HSE06 on r²SCAN geometries gives an In atom (bonded to 6 O; 3.93 Å from the defect) at an O vacancy with one H 4.0 Å away (charge +1; as H on metal; the missing O was bonded to 1 In and 2 Zn; the metals nearest to the vacant site are Zn at 1.8 Å, In at 2.2 Å, Zn at 2.3 Å, In at 2.8 Å and Ga at 3.1 Å) in a-InGaZnO4 (cooling rate 270 K/ps) (remark: such values missed their lab check, which had only other elements; a learned potential made the glass; includes a lasting rearrangement of the glass) a quadrupole coupling C_Q of ¹¹⁵In of -226 MHz.

DFT (r2SCAN) gives an In atom (bonded to 5 O; to 6 O without the defect; 2.68 Å from the defect) at an O vacancy (charge +2; the missing O was bonded to 4 In; nearest metals In at 2.1 Å, In at 2.2 Å, In at 2.4 Å, In at 2.7 Å and In at 3.2 Å) in amorphous In-Ga oxide (In:Ga = 2:1) (remark: such values missed their lab check, which had only other elements; a learned potential made the glass; the sign means little, as η is near 1) a quadrupole coupling C_Q of ¹¹⁵In of -214 MHz and a field-gradient asymmetry η of 0.90.

LAK on r²SCAN geometries predicts that an In atom (bonded to 6 O; 3.09 Å from the defect) at interstitial H (charge +1; as a hydroxyl; nearest metals In at 2.6 Å, In at 2.6 Å, In at 2.6 Å, In at 2.8 Å and Zn at 2.8 Å) in amorphous indium zinc oxide with an atomic In:Zn ratio of 5:1 (remark: such values missed their lab check, which had only other elements; a learned potential made the glass; includes a lasting rearrangement of the glass) has a quadrupole coupling C_Q of ¹¹⁵In of -150 MHz.

LAK on r²SCAN geometries predicts that an In atom (bonded to 5 O; 2.64 Å from the defect) at interstitial H (charge +1; as a hydroxyl; nearest metals In at 2.6 Å, In at 2.6 Å, In at 2.7 Å, Zn at 2.8 Å and Zn at 2.9 Å) in amorphous indium zinc oxide with an atomic In:Zn ratio of 2:1 (remark: such values missed their lab check, which had only other elements; a learned potential made the glass) has a quadrupole coupling C_Q of ¹¹⁵In of -338 MHz.

HSE06 on r²SCAN geometries predicts that an In atom (bonded to 5 O; 3.88 Å from the defect) at interstitial H (charge -1; as H on metal; nearest metals Ga at 1.5 Å, Ga at 2.6 Å, Ga at 2.7 Å, In at 2.8 Å and Ga at 3.1 Å) in amorphous indium gallium oxide with an atomic In:Ga ratio of 1:5 (remark: such values missed their lab check, which had only other elements; a learned potential made the glass; usually not the lowest form at this charge; includes a lasting rearrangement of the glass) has a quadrupole coupling C_Q of ¹¹⁵In of 138 MHz.

LAK on r²SCAN geometries gives an In atom (bonded to 6 O at 2.03 to 2.26 Å) in amorphous In-Ga-Zn oxide (In:Ga:Zn = 2:3:1) (defect-free, quenched sample 5) (remark: such values missed their lab check, which had only other elements; a learned potential made the glass) a quadrupole coupling C_Q of ¹¹⁵In of -219 MHz.

LAK on r²SCAN geometries gives an In atom (bonded to 5 O; 3.00 Å from the defect) at an O vacancy holding two H (charge +2; as one H on metal and a hydroxyl; the missing O was bonded to 2 In and 1 Ga; nearest metals Ga at 1.8 Å, In at 2.3 Å, In at 2.9 Å, In at 3.7 Å and Ga at 3.7 Å) in amorphous indium gallium oxide with an atomic In:Ga ratio of 1:1 (remark: such values missed their lab check, which had only other elements; a learned potential made the glass) a quadrupole coupling C_Q of ¹¹⁵In of -190 MHz.

DFT (r2SCAN) predicts that an In atom (bonded to 6 O; 3.47 Å from the defect) at an O vacancy holding one H (charge -1; as H on metal; the missing O was bonded to 1 In and 3 Zn; nearest metals Zn at 1.7 Å, Zn at 1.9 Å, In at 2.1 Å, Zn at 2.6 Å and Zn at 2.9 Å) in amorphous In-Zn oxide (In:Zn = 1:5) (remark: such values missed their lab check, which had only other elements; a learned potential made the glass; it may ionize in a larger cell; metals trap two of the electrons, and in HSE06 such forms are almost never as stable as charge +1) has a quadrupole coupling C_Q of ¹¹⁵In of 210 MHz and a field-gradient asymmetry η of 0.69.

LAK on r²SCAN geometries predicts that an In atom (bonded to 6 O at 2.04 to 2.35 Å) in a-In–Ga–Zn–O with cation ratio In:Ga:Zn = 10:1:1 (no defects, quench #6) (remark: such values missed their lab check, which had only other elements; a learned potential made the glass; the sign means little, as η is near 1) has a quadrupole coupling C_Q of ¹¹⁵In of 264 MHz.

LAK on r²SCAN geometries predicts that an In atom (bonded to 6 O at 2.09 to 2.53 Å) in In2O3 with an amorphous structure (no defects, quench #6) (remark: such values missed their lab check, which had only other elements; a learned potential made the glass) has a quadrupole coupling C_Q of ¹¹⁵In of 325 MHz.

DFT (r2SCAN) predicts that an In atom (bonded to 4 O; 3.02 Å from the defect) at an O vacancy holding two H (charge +2; as one H on metal and a hydroxyl; the missing O was bonded to 4 Zn; nearest metals Zn at 1.8 Å, Zn at 2.1 Å, Zn at 2.7 Å, Zn at 2.9 Å and Ga at 3.5 Å) in a-In–Ga–Zn–O with cation ratio In:Ga:Zn = 1:3:6 (remark: such values missed their lab check, which had only other elements; a learned potential made the glass; the sign means little, as η is near 1) has a quadrupole coupling C_Q of ¹¹⁵In of -303 MHz and a field-gradient asymmetry η of 0.93.

DFT (r2SCAN) predicts that an In atom (bonded to 6 O; 3.67 Å from the defect) at an O vacancy holding one H (charge +1; as H on metal; the missing O was bonded to 2 Ga and 1 Zn; nearest metals Ga at 1.8 Å, Ga at 1.9 Å, Zn at 2.2 Å, Ga at 2.9 Å and Zn at 3.4 Å) in a-In–Ga–Zn–O with cation ratio In:Ga:Zn = 1:3:2 (remark: such values missed their lab check, which had only other elements; a learned potential made the glass) has a quadrupole coupling C_Q of ¹¹⁵In of 128 MHz and a field-gradient asymmetry η of 0.56.

DFT (r2SCAN) gives an In atom (bonded to 6 O; 3.61 Å from the defect) at interstitial H (charge -1; as a hydroxyl; nearest metals Ga at 2.3 Å, In at 2.4 Å, Ga at 2.6 Å, In at 2.6 Å and In at 3.4 Å) in amorphous indium gallium oxide with an atomic In:Ga ratio of 3:1 (remark: such values missed their lab check, which had only other elements; a learned potential made the glass; it may ionize in a larger cell; metals trap two of the electrons, and in HSE06 such forms are almost never as stable as charge +1; the sign means little, as η is near 1) a quadrupole coupling C_Q of ¹¹⁵In of 188 MHz and a field-gradient asymmetry η of 0.95.

LAK on r²SCAN geometries predicts that an In atom (bonded to 6 O; 2.67 Å from the defect) at interstitial H (charge -1; as a hydroxyl; nearest metals In at 2.5 Å, In at 2.7 Å, In at 2.8 Å, In at 3.2 Å and In at 3.3 Å) in amorphous In-Ga-Zn oxide (In:Ga:Zn = 4:1:1) (remark: such values missed their lab check, which had only other elements; a learned potential made the glass; metals trap two of the electrons, and in HSE06 such forms are almost never as stable as charge +1; includes a lasting rearrangement of the glass) has a quadrupole coupling C_Q of ¹¹⁵In of 100 MHz.

LAK on r²SCAN geometries predicts that an In atom (bonded to 6 O at 2.07 to 2.28 Å) in a-In–Ga–Zn–O with cation ratio In:Ga:Zn = 2:1:2 (no defects, quench #7) (remark: such values missed their lab check, which had only other elements; a learned potential made the glass) has a quadrupole coupling C_Q of ¹¹⁵In of -169 MHz.

LAK on r²SCAN geometries predicts that an In atom (bonded to 5 O and 1 H; to 5 O without the defect; 1.87 Å from the defect) at interstitial H (charge -1; as H on metal; nearest metals Ga at 1.7 Å, In at 1.9 Å, Zn at 2.8 Å, Zn at 2.9 Å and Zn at 3.2 Å) in a-In–Ga–Zn–O with cation ratio In:Ga:Zn = 1:1:2 (remark: such values missed their lab check, which had only other elements; a learned potential made the glass; usually not the lowest form at this charge; the sign means little, as η is near 1) has a quadrupole coupling C_Q of ¹¹⁵In of -244 MHz.